First-principles data

| Compound | Symmetry | Theory | Ru 4d electron count per atom (filled states) | Centroid of the occupied Ru 4d PDOS (E_VBM = 0) [eV] | Sb 5s electron count per atom (filled states) | Centroid of the occupied Sb 5s PDOS (E_VBM = 0) [eV] | Sb 5p electron count per atom (filled states) | Centroid of the occupied Sb 5p PDOS (E_VBM = 0) [eV] |
|---|---|---|---|---|---|---|---|---|
| trigonal SrRuSbO6 | P312, #149 | DFT-r2SCAN | 5.5 | -3.92 | 0.7 | -7.88 | 1.0 | -4.84 |